| Compound | Symmetry | System | Functional | Remark | Result | measured |
|---|---|---|---|---|---|---|
| Sc$_{4}$Rh$_{2}$PtGa | R-3m | neutral scandium vacancy (V$_{Sc}$) (14-fold site), vs. pure elements, 32 atoms/cell | r2SCAN | - | defect formation enthalpy ΔH$_{f}$ 1.90 eV | - |
| Sr$_{9}$Sn$_{3}$O$_{2}$ | P-3m1 | - | BEEF-vdW | doubtful: it includes the strain energy of another functional's geometry | ΔE$_{f}$ -1.20 eV per atom | - |
| Mg$_{2}$ZrRh | F-43m | tin replacing magnesium (Sn$_{Mg}$) (next to 4 Mg and 4 Zr), 1/16 substitution | HSE06 | - | energy of substitution -1.12 eV | - |
| Nb4InC2P | P-6m2 | - | PBEsol | - | lowest zone-center optical phonon frequency (negative if imaginary) 76.72 1/cm | - |
| Cs$_{2}$KI$_{3}$ | P-3m1 | (11-20) surface plane, film thickness 7.9 Å | HSE06 | - | computed minimum direct band gap 4.174 eV | - |
| Ta$_{2}$W$_{5}$ | R-3m | hafnium replacing tungsten (Hf$_{W}$) (next to 4 Ta and 4 W), 1/20 substitution | OFR2 | - | density of states within about 0.4 eV of the Fermi energy 0.507 states/eV per atom | - |
| 4H(b)-TaSe$_{2}$ | - | phosphorus replacing selenium (P$_{Se}$) (site 1 of 2), 1/24 substitution | r2SCAN+D3(BJ) | - | energy of substitution 0.82 eV | - |
| Cd$_{6}$ZnHg$_{3}$Se$_{2}$Te$_{8}$ | Pm | - | PBEsol+D3(BJ) | doubtful: it includes the strain energy of another functional's geometry | Cd$_{3}$Hg$_{2}$SeTe$_{4}$–Cd$_{3}$Zn$_{2}$SeTe$_{4}$ mixing energy (R3m endmembers as reference) 0.981 meV/atom | - |
| TaSn$_{2}$Se$_{6}$ | - | neutral selenium vacancy (V$_{Se}$) (next to 3 Sn) in a sheet, 27-atom supercell | r2SCAN | - | vertical distance between the top and bottom atoms 3.498 Å; mean outward displacement of first-shell atoms from the defect site 0.050 Å; max. displacement of host atoms 0.541 Å | - |
| TiPdSi | Pnma | (001) surface plane, film thickness 14.7 Å | MACE-MPA-0 (machine-learned potential) | - | surface energy 2.05 J m-2 | - |
| WCoPt2 | I4/mmm | (100) surface, 7.5 Å film | PBEsol | - | density of states within about 0.2 eV of the Fermi energy 1.095 states/eV per atom; DOS spin polarization near E$_{F}$ -40.95 %; largest local magnetic moment (spin contribution) 1.183 Bohr magnetons | - |
| TlHClBr | Cm | (010) surface plane, film thickness 12.5 Å | HISS | - | valence band maximum below the vacuum level 6.87 eV | - |
| CdHg4S2Se3 | I-4m2 | (100) surface, 6.4 Å film | PBEsol | - | valence band maximum below the vacuum level 5.28 eV | - |
| In$_{2}$Al$_{3}$P$_{2}$As$_{3}$ | Imm2 | (100) surface plane, film thickness 8.1 Å | HSE06 | - | surface energy 0.71 J m-2 | - |
| Mg4ZrZn5 | P4/mmm | (110) surface, 4.5 Å film | HSE06 | - | WF 3.61 eV | - |
| Ag$_{3}$Cu$_{2}$ | I4/mmm | (110) surface plane, film thickness 5.9 Å | LDA | - | computed electronic band gap 0.00 eV | - |
| BaCo$_{2}$P$_{4}$ | I4/mmm | copper replacing cobalt (Cu$_{Co}$), 1/8 substitution | OFR2 | - | density of states within about 0.4 eV of the Fermi energy 0.573 states/eV per atom | - |
| Ba3SrS2H4 | Cm | - | HSE06 | - | computed electronic band gap 2.92 eV | - |
| Sc$_{4}$Pd$_{2}$Ag | R-3m | (0001) surface plane, film thickness 22.2 Å | r2SCAN+rVV10 | - | WF 2.82 eV | - |
| LiCrGe$_{2}$O$_{6}$ | C2/c | (010) surface plane, film thickness 8.5 Å | HSE12 | - | computed electronic band gap 4.15 eV | - |
| Ti$_{6}$Ga$_{2}$N | P4/mmm | mercury replacing gallium (Hg$_{Ga}$), 1/8 substitution | SOGGA | doubtful: it includes the strain energy of another functional's geometry | energy of substitution 0.49 eV | - |
| ZnAs2 | P21/c | Mn substituting for As (site 3 of 4), 1 in 16 | HSE06 | - | computed widest band gap in the vicinity of the Fermi level 0.654 eV; computed occupied-unoccupied gap 0.654 eV; net spin magnetic moment per cell 4 Bohr magnetons; largest local magnetic moment (spin contribution) 4.223 Bohr magnetons | undoped ZnAs2 (P21/c): band gap 0.92 eV |
| Ag$_{3}$Al$_{5}$ | P4/mmm | - | EAM (force field) | without LO-TO splitting | highest-frequency Γ mode without LO–TO splitting 281 1/cm | - |
| LiAg2NbSe4 | P-42m | - | HSE06 | - | computed widest band gap in the vicinity of the Fermi level 1.979 eV; computed occupied-unoccupied gap 1.979 eV | - |
| Ti$_{2}$CoNi$_{2}$Si$_{10}$ | R-3m | neutral silicon vacancy (V$_{Si}$) (next to 3 Ni, 6 Si and 1 Ti), 45-atom supercell | r2SCAN | - | mean outward displacement of first-shell atoms from the defect site -0.035 Å; max. displacement of host atoms 0.166 Å | - |
| Pd$_{7}$In | Fm-3m | lead replacing indium (Pb$_{In}$), 1/4 substitution | HSE06 | - | density of states within about 0.4 eV of the Fermi energy 0.902 states/eV per atom | - |
| HfNbSn | I4/mmm | (100) surface, 8.0 Å film | rMS-RPBEl | doubtful: it includes the strain energy of another functional's geometry | surface energy 2.00 J m-2 | - |
| UAs2 | P4/nmm | (100) surface, 3.9 Å film | LDA | doubtful: it includes the strain energy of another functional's geometry | surface energy 1.28 J m-2 | - |
| SrMg$_{3}$Cu$_{8}$ | P3m1 | manganese replacing magnesium (Mn$_{Mg}$) (next to 12 Cu and 4 Mg), 1/9 substitution | HSE06 | - | density of states within about 0.4 eV of the Fermi energy 0.296 states/eV per atom; DOS spin polarization near E$_{F}$ -8.95 %; net spin magnetic moment per cell 4.693 Bohr magnetons; largest local magnetic moment (spin contribution) 4.606 Bohr magnetons | - |
| Fe$_{3}$Co$_{5}$ | P4mm | nickel replacing cobalt (Ni$_{Co}$) (site 1 of 5), 1/20 substitution | PBEsol | - | energy of substitution 0.12 eV | - |
| tetragonal perovskite SrHfO$_{3}$ | - | cadmium replacing hafnium (Cd$_{Hf}$), 1/6 substitution | PBEsol | doubtful: two programs disagree under PBEsol | net spin magnetic moment per cell 0.124 Bohr magnetons; largest local magnetic moment (spin contribution) 0.026 Bohr magnetons | - |
| FeAu4 | I4/mmm | (001) surface, 9.9 Å film | r2SCAN | - | mean nearest-neighbour distance 2.786 Å; extent of the slab's atomic coordinates along the surface normal 7.900 Å; closest atom–atom distance 2.727 Å | - |